Simulation summary

compound & case & method & remark & isotropic ³¹P hyperfine coupling constant [MHz] & ³¹P anisotropic hyperfine coupling constant b (A∥ = a + 2b) [MHz] \\
\hline
InP & indium vacancy, charge -1, spin 1, about C2v symmetry, nucleus: P with 4 In at 2.56 to 2.57 Å, 4.09 Å from the atom with the most spin, mean of 4 alike & DFT-HSE06 & a lower, rearranged state exists; the ground state is unsure; the isotropic part lacks core polarization & 16.1 & 7.78 \\
GaP & gallium self-interstitial, charge 0, spin 1/2, about Cs symmetry, nucleus: P with 4 Ga at 2.30 to 2.38 Å, 2.3 Å from the atom with the most spin & PBEsol on HSE06 geometries & this charge is never the stable one; the state is in doubt; the isotropic part lacks core polarization; in a test radical the isotropic part was over 25% off the all-electron value & 120 & 15.9 \\